Relaxed structures from a DFT study of interstitial C near the interface of Al2O3 on 4H-SiC(0001)

They can include metastable forms and reference structures, such as a clean host or a free molecule. Learned potentials proposed many of the starting structures, and made any amorphous part.

A periodic cell (Al100C151H8O162Si150, charge +1, net moment 1 μB), relaxed in HSE06:
571
Lattice="10.6706 11.0892 0 -11.5242 11.0892 0 0.2194 0.2714 24.2736" pbc="T T T"
C -3.364 11.881 0.129
C 7.737 11.882 0.116
C -3.8 3.742 0.216
C 4.264 4.435 0.185
C -4.628 6.652 0.228
C 0.423 8.211 0.218
C -5.528 9.623 0.187
C 5.574 9.627 0.183
C -8.542 10.484 0.245
C -1.215 14.166 0.235
C -4.232 14.826 0.222
C 3.834 15.528 0.19
C -5.052 17.742 0.227
C -0.016 19.293 0.181
C -2.854 20.002 0.226
C -0.788 3.1 0.255
C -7.682 7.517 0.259
C 3.417 7.521 0.29
C -2.434 8.913 0.259
C 2.575 10.482 0.284
C -0.384 11.181 0.297
C -6.369 12.603 0.318
C 4.73 12.608 0.323
C 0.057 0.135 0.418
C 2.197 2.339 0.375
C 1.279 5.248 0.399
C -1.652 5.983 0.438
C 1.767 13.426 0.391
C 0.846 16.32 0.366
C -2.083 17.059 0.423
Si -2.51 2.527 0.804
Si -6.373 6.191 0.772
Si 4.723 6.191 0.777
Si -4.217 8.398 0.798
Si 6.877 8.398 0.797
Si -5.056 11.35 0.81
Si 6.034 11.353 0.811
Si -2.934 13.604 0.801
Si -3.381 5.448 0.911
Si 1.691 7.025 0.888
Si -7.192 9.208 0.894
Si 3.907 9.212 0.914
Si -10.213 9.852 0.902
Si 0.86 9.901 0.895
Si -2.111 10.679 0.863
Si 8.932 10.673 0.888
Si 0.014 12.927 0.903
Si -5.936 14.354 0.856
Si 5.162 14.359 0.851
Si -3.809 16.53 0.907
Si 1.262 18.099 0.853
Si 0.451 1.92 0.955
Si 2.625 4.062 1.013
Si -1.197 7.705 0.998
Si -8.053 12.161 0.978
Si 3.047 12.162 0.998
Si 2.19 15.144 1.019
Si -1.627 18.78 0.975
Si -0.404 4.763 1.083
Si -0.835 15.825 1.058
C -2.511 2.521 2.732
C -6.374 6.228 2.707
C 4.725 6.225 2.711
C -4.202 8.438 2.715
C 6.895 8.438 2.714
C -5.067 11.385 2.727
C 6.03 11.387 2.728
C -2.936 13.609 2.729
C 0.483 1.821 2.815
C -3.377 5.471 2.794
C 1.74 6.973 2.789
C -7.223 9.207 2.77
C 3.881 9.208 2.785
C -10.194 9.923 2.777
C 0.905 9.927 2.784
C -2.085 10.669 2.759
C 9.006 10.666 2.762
C -8.065 12.145 2.823
C 3.035 12.15 2.838
C 0.052 12.893 2.791
C -5.935 14.356 2.756
C 5.164 14.36 2.755
C -3.804 16.558 2.79
C 1.312 18.059 2.763
C -1.656 18.795 2.831
C 2.607 4.026 2.858
C -0.391 4.749 2.907
C -1.227 7.709 2.851
C 2.178 15.116 2.859
C -0.817 15.831 2.886
Si -1.244 1.309 3.41
Si -2.114 4.238 3.444
Si -5.091 4.998 3.393
Si 3.038 5.762 3.424
Si -2.948 7.205 3.413
Si -5.922 7.95 3.357
Si 5.174 7.948 3.363
Si -8.917 8.687 3.414
Si 2.178 8.695 3.422
Si -0.808 9.443 3.425
Si -3.791 10.162 3.379
Si 7.295 10.159 3.388
Si -6.764 10.91 3.412
Si 4.332 10.913 3.422
Si -9.773 11.649 3.428
Si 1.318 11.648 3.428
Si -1.667 12.391 3.401
Si -4.643 13.116 3.369
Si 6.451 13.119 3.373
Si -7.622 13.877 3.44
Si 3.475 13.881 3.443
Si -2.539 15.322 3.435
Si -5.517 16.084 3.392
Si 2.609 16.851 3.418
Si -3.375 18.29 3.407
Si -1.237 20.522 3.421
Si 0.904 3.528 3.489
Si 0.051 6.487 3.476
Si 0.472 14.601 3.469
Si -0.376 17.567 3.456
C -1.236 1.302 5.301
C -2.099 4.245 5.326
C -5.085 4.999 5.289
C 3.039 5.744 5.314
C 0.052 6.476 5.346
C -2.946 7.211 5.302
C 5.172 7.95 5.271
C -5.928 7.951 5.266
C -8.915 8.688 5.303
C 2.184 8.689 5.311
C -0.804 9.44 5.309
C -3.793 10.163 5.277
C 7.303 10.163 5.281
C -6.778 10.908 5.297
C 4.322 10.909 5.305
C -9.772 11.644 5.309
C 1.327 11.646 5.312
C -1.661 12.391 5.297
C -4.648 13.12 5.274
C 6.448 13.121 5.278
C -7.63 13.867 5.32
C 3.469 13.87 5.322
C 0.479 14.601 5.339
C -2.524 15.335 5.318
C -5.51 16.087 5.287
C 2.61 16.835 5.309
C -0.375 17.564 5.331
C -3.371 18.301 5.297
C -1.232 20.529 5.303
C 0.906 3.515 5.353
Si 0.474 1.785 5.944
Si 2.618 4.016 5.947
Si -3.377 5.489 5.929
Si -6.353 6.234 5.925
Si 4.747 6.232 5.927
Si -1.238 7.714 5.934
Si -4.226 8.444 5.918
Si 6.873 8.441 5.92
Si -7.203 9.181 5.922
Si 3.894 9.181 5.926
Si 0.905 9.92 5.936
Si -2.091 10.666 5.92
Si 9.006 10.665 5.924
Si -5.07 11.395 5.911
Si 6.027 11.396 5.919
Si -8.059 12.138 5.927
Si 3.037 12.14 5.93
Si 0.048 12.874 5.939
Si -2.95 13.612 5.926
Si 8.144 13.613 5.935
Si -5.916 14.36 5.919
Si 5.18 14.363 5.924
Si 2.188 15.105 5.941
Si -0.81 15.834 5.944
Si -3.801 16.576 5.923
Si 1.331 18.056 5.947
Si -1.664 18.8 5.928
Si 0.477 21.007 5.933
Si -0.386 4.747 5.956
Si 1.76 6.968 5.952
C 0.48 1.781 7.823
C 2.617 4.009 7.828
C -0.382 4.742 7.833
C -3.364 5.494 7.809
C 4.749 6.231 7.813
C 1.759 6.955 7.832
C -1.234 7.713 7.808
C -4.228 8.444 7.804
C 6.872 8.443 7.805
C -7.208 9.183 7.815
C 3.89 9.181 7.818
C 0.91 9.91 7.817
C -2.09 10.665 7.801
C 9.006 10.665 7.806
C -5.078 11.392 7.794
C 6.02 11.391 7.802
C -8.06 12.139 7.807
C 3.039 12.14 7.81
C 0.056 12.871 7.819
C -2.951 13.614 7.811
C 8.144 13.613 7.819
C -5.911 14.365 7.804
C 5.186 14.365 7.809
C 2.19 15.1 7.824
C -0.806 15.833 7.824
C -3.789 16.583 7.803
C 4.321 17.321 7.812
C 1.332 18.047 7.828
C -1.659 18.803 7.804
C 0.481 21 7.814
Si -0.815 3.008 8.44
Si -1.66 5.994 8.449
Si -2.522 8.939 8.437
Si 8.577 8.937 8.439
Si -0.373 11.138 8.433
Si -3.382 11.884 8.432
Si 7.714 11.884 8.444
Si -6.347 12.636 8.418
Si 4.751 12.636 8.425
Si -9.332 13.371 8.447
Si 1.767 13.372 8.447
Si -1.239 14.098 8.431
Si -7.194 15.592 8.439
Si 3.902 15.593 8.44
Si -2.085 17.083 8.442
Si -0.801 22.227 8.438
Si 1.329 5.23 8.465
Si -4.639 6.719 8.454
Si 3.465 7.456 8.455
Si 0.473 8.184 8.453
Si -5.5 9.672 8.457
Si 5.597 9.668 8.46
Si -8.487 10.42 8.45
Si 2.611 10.419 8.453
Si -4.209 14.873 8.451
Si 6.887 14.874 8.46
Si 0.903 16.321 8.461
Si -5.065 17.805 8.453
Si 3.038 18.548 8.454
Si 0.047 19.274 8.452
C -0.827 2.99 10.316
C -1.641 6.008 10.319
C -4.633 6.715 10.336
C 3.455 7.448 10.35
C 0.483 8.169 10.344
C -2.525 8.944 10.312
C 8.573 8.943 10.315
C -0.366 11.122 10.313
C -3.401 11.877 10.324
C 7.692 11.877 10.34
C -6.347 12.649 10.287
C 4.753 12.648 10.295
C -1.248 14.083 10.306
C -7.192 15.584 10.332
C 3.906 15.586 10.332
C -2.066 17.098 10.312
C -5.058 17.799 10.335
C 3.03 18.544 10.349
C 0.057 19.262 10.346
C -0.796 22.212 10.319
C 1.327 5.208 10.369
C -5.509 9.67 10.364
C 5.587 9.659 10.363
C -8.488 10.433 10.353
C 2.612 10.431 10.355
C -9.326 13.376 10.354
C 1.775 13.377 10.355
C -4.195 14.893 10.366
C 6.9 14.895 10.375
C 0.903 16.303 10.366
Si 0.474 1.768 10.9
Si 2.63 4.008 10.941
Si -0.413 4.728 10.945
Si 4.765 6.226 10.94
Si 0.909 9.886 10.949
Si -2.095 10.66 10.898
Si 9 10.66 10.907
Si 0.05 12.857 10.893
Si -2.96 13.595 10.882
Si 8.13 13.598 10.902
Si -5.895 14.362 10.909
Si 5.2 14.362 10.918
Si 2.204 15.1 10.942
Si -0.836 15.82 10.937
Si 4.338 17.319 10.94
Si -3.314 5.556 11.036
Si 1.752 6.925 10.964
Si -1.241 7.73 10.958
Si -4.222 8.432 10.994
Si 6.876 8.426 10.995
Si -7.217 9.179 10.951
Si 3.877 9.17 10.952
Si -5.113 11.401 10.967
Si 5.976 11.387 10.977
Si -8.034 12.163 10.951
Si 3.065 12.162 10.956
Si -3.737 16.638 11.027
Si 1.328 18.02 10.964
Si -1.665 18.818 10.957
Si 0.482 20.98 10.956
H 0.498 1.721 12.376
H 4.736 6.199 12.431
H 0.072 12.812 12.367
H 4.306 17.291 12.431
O -0.532 4.643 12.526
O -2.013 10.731 12.53
O 9.084 10.73 12.542
O -3.065 13.515 12.543
O -0.956 15.745 12.518
O 2.798 4.017 12.622
O 1.834 6.874 12.625
O -1.35 7.904 12.61
O -4.185 8.304 12.591
O 6.916 8.289 12.592
O -7.332 9.28 12.601
O 3.753 9.258 12.605
O 0.895 9.684 12.593
O 5.749 11.434 12.607
O -5.324 11.492 12.603
O -7.888 12.259 12.626
O 3.212 12.253 12.633
O 8.022 13.534 12.567
O -5.894 14.279 12.583
O 5.197 14.285 12.589
O 2.367 15.112 12.623
O 1.413 17.977 12.626
O -1.769 18.987 12.611
O 0.469 20.787 12.605
O -3.114 5.734 12.66
O -3.532 16.806 12.654
Al -2.99 7.433 13.547
Al 4.245 10.83 13.467
Al -6.83 10.856 13.479
Al -7.468 13.999 13.529
Al 3.613 14 13.545
Al -3.415 18.498 13.545
Al -1.723 4.063 13.674
Al 2.018 8.483 13.659
Al -0.932 9.432 13.68
Al -1.946 12.12 13.738
Al -4.602 13.391 13.701
Al -2.154 15.158 13.656
Al 1.621 19.586 13.66
Al -1.374 20.511 13.691
Al 9.135 12.115 13.762
Al 6.484 13.45 13.752
Al 2.563 5.403 13.925
Al 2.139 16.501 13.925
O -1.182 13.688 14.132
O -0.765 2.587 14.168
O -0.616 11.107 14.405
O 10.434 11.083 14.457
O -3.786 14.822 14.549
O -3.348 3.769 14.588
O -2.396 8.908 14.615
O -8.349 10.119 14.602
O 2.727 10.132 14.596
O -3.547 12.097 14.589
O 7.527 12.107 14.602
O -6.405 12.987 14.615
O 4.723 13.046 14.63
O -2.82 19.95 14.619
O 3.947 4.372 14.723
O 2.885 7.067 14.712
O 3.515 15.475 14.726
O 2.473 18.168 14.709
O 0.485 8.775 14.768
O 0.087 19.919 14.797
Al -10.039 10.943 14.873
Al 1.091 11.021 14.868
O 1.605 12.733 14.892
O 0.848 15.615 14.945
O 1.283 4.514 14.954
O -9.548 12.667 14.951
Al 0.71 2.76 15.088
O -1.314 5.193 15.058
O -5.893 10.408 15.086
O 5.143 10.476 15.142
Al 0.291 13.862 15.053
O -1.76 16.284 15.052
O -3.45 6.818 15.238
O -3.901 17.873 15.232
Al -3.121 5.138 15.719
Al -3.594 16.178 15.682
Al -4.4 11.164 15.761
Al 6.688 11.167 15.779
Al 0.164 5.478 15.957
Al -7.212 9.568 16.018
Al -0.279 16.553 15.957
Al 3.817 9.618 16.064
Al -2.942 8.38 16.217
Al 4.315 12.447 16.227
Al -6.776 12.476 16.249
Al -3.365 19.413 16.216
Al -7.078 15.481 16.409
Al 4.021 15.462 16.412
Al 2.846 7.165 16.465
Al 2.433 18.229 16.466
O 0.985 6.888 16.605
Al 0.375 8.615 16.593
O 0.583 10.656 16.619
O -0.562 13.446 16.631
O 0.572 17.954 16.581
Al -0.025 19.679 16.64
O -0.135 2.393 16.699
O -10.511 10.623 16.677
O -5.292 15.455 16.735
O -6.538 7.963 16.794
O 4.53 8.008 16.816
O 2.31 8.876 16.844
O 5.801 15.443 16.766
O -8.742 8.867 16.863
O -3.729 10.011 16.902
O 7.395 9.987 16.881
O 5.968 12.447 16.889
O -5.11 12.469 16.865
O -7.525 11.066 16.997
O 3.471 11.117 17.036
O 3.628 13.842 17.13
O -1.813 19.483 17.143
O -1.388 8.445 17.157
O -7.444 13.869 17.153
O -2.207 5.093 17.323
O 3.264 5.544 17.253
O -2.7 16.029 17.288
O 2.826 16.601 17.257
Al 0.379 0.971 17.556
O 0.36 4.722 17.614
Al -0.189 12.007 17.567
O -0.101 15.777 17.619
O -3.799 7.455 17.715
Al -4.663 14.027 17.676
Al 6.414 14.007 17.687
Al -1.49 14.606 17.731
O -4.261 18.462 17.715
Al -1.071 3.626 17.769
Al -9.058 10.48 17.778
Al 1.919 10.422 17.859
O 8.11 13.71 18.029
O -2.996 13.656 18.099
Al 5.606 7.75 18.203
Al -5.465 7.762 18.194
O -9.543 12.227 18.272
Al 1.876 5.214 18.396
Al -2.433 6.512 18.36
O 1.416 12.161 18.387
Al 1.445 16.229 18.392
Al -3.017 17.367 18.358
O 0.585 9.081 18.631
O -1.426 11.19 18.558
Al 2.844 13.177 18.559
Al -8.197 13.273 18.636
O 0.139 19.94 18.606
Al -4.003 10.295 18.681
Al 7.135 10.25 18.659
O -5.579 9.466 18.877
O 5.551 9.45 18.903
O 10.059 11.434 18.919
Al -1.202 9.105 18.98
Al -1.603 19.772 18.983
O 2.366 3.611 19.201
O -0.892 13.675 19.227
O 1.94 14.62 19.188
O 2.72 9.981 19.343
O -5.42 14.496 19.334
O -0.573 2.855 19.356
O -1.27 7.269 19.438
O -8.5 10.035 19.367
Al -2.375 12.515 19.407
Al 8.702 12.666 19.421
O 5.751 14.547 19.374
O -1.739 18.035 19.356
O -5.717 6.437 19.501
O 5.31 6.434 19.526
O 8.235 9.219 19.517
O 7.072 11.831 19.456
O -6.934 12.232 19.502
O 4.184 12.286 19.507
O -2.921 9.308 19.619
O -4.17 11.88 19.562
O 1.691 6.458 19.685
Al -6.841 10.399 19.69
Al 4.323 10.467 19.681
O 1.296 17.484 19.681
O -2.935 5.524 19.765
O -3.501 16.464 19.786
Al 1.405 19.426 19.774
Al -4.588 5.121 19.937
Al 1.77 8.436 19.851
Al -5.163 16.135 19.977
Al 0.98 2.953 20.13
Al 0.578 13.912 20.109
Al -5.582 13.069 20.427
O -7.608 8.176 20.48
Al 5.37 13.238 20.531
O 3.347 8.127 20.653
Al 10.636 11.221 20.692
O -1.329 20.506 20.808
Al -1.657 6.303 20.928
O -10 12.516 20.91
Al -2.15 17.244 20.929
Al -6.656 6.891 21.029
O -0.904 9.699 20.971
Al 4.403 6.893 21.073
O 1.076 12.452 21.052
O -1.923 12.231 21.21
O 9.173 12.184 21.184
O 0.243 15.246 21.199
O 0.705 4.239 21.252
Al 1.515 5.854 21.45
Al 8.481 9.105 21.353
Al -2.594 9.184 21.414
O 4.506 10.321 21.446
Al 1.039 16.896 21.423
O 1.355 9.135 21.534
O -6.611 10.324 21.457
Al -0.381 11.345 21.51
O 0.988 19.926 21.479
O 3.41 5.48 21.627
O -7.127 13.661 21.59
O 3.936 13.689 21.63
O 2.98 16.598 21.615
O -0.069 6.865 21.749
O -2.808 7.397 21.73
O -0.578 17.848 21.727
O -3.284 18.414 21.659
O -4.634 5.136 21.775
O -5.36 7.862 21.846
O -4.347 13.395 21.794
O 6.756 13.405 21.776
O -5.144 16.192 21.813
O 5.715 7.859 21.86
O 7.257 10.309 21.921
O -1.846 4.695 22.033
Al -8.085 9.311 22.014
O -3.851 10.344 21.979
O -2.309 15.709 22.02
Al 3.015 9.346 22.06
Al -8.555 12.556 22.051
Al 2.502 12.542 22.166
Al 7.82 11.985 22.344
Al -3.281 12.011 22.39
O -0.355 21.92 22.432
Al -3.435 3.949 22.523
Al -0.017 8.546 22.539
Al -5.368 9.574 22.5
Al 5.737 9.575 22.493
Al -3.908 15.005 22.532
Al -0.472 19.588 22.451
Al -4.208 6.776 22.574
Al -7.594 15.153 22.627
Al 3.459 15.195 22.646
Al -4.668 17.84 22.573
Al -0.692 15.287 22.745
Al -0.252 4.256 22.772
O -8.423 10.972 23.01
O -7.531 8.082 23.121
O -1.745 9.164 23.137
O 2.76 10.979 23.059
O -2.21 20.198 23.089
O 2.576 2.792 23.188
O 3.53 8.078 23.157
O -0.027 11.468 23.158
O 2.15 13.921 23.21
O 0.798 16.343 23.227
C 0.232 0.522 23.331
O 1.225 5.298 23.264
H -6.174 12.87 23.498
H 4.917 12.872 23.504
H -1.375 6.302 23.624
H -1.807 17.371 23.608
